Formula; Symmetry; Case; Method; Result
BSe; -; C substituting for B in a sheet, 1 in 32; HSE03; ionisation energy 3.27 eV
TiV₅S₆; P-31m; -; GGA-PBEsol; theoretical bandgap energy 0.00 eV
Cs2NaTiF6; Fm-3m; -; GGA-PBEsol; softest optical mode frequency at q = 0 (negative if unstable) -294.4 cm-1
Ir; -; thin (0001)-oriented layer, roughly 13 Å in thickness, outermost Ir sites occupied by Pt; r²SCAN; N(E) within ~0.2 eV of EF 1.206 states/eV per atom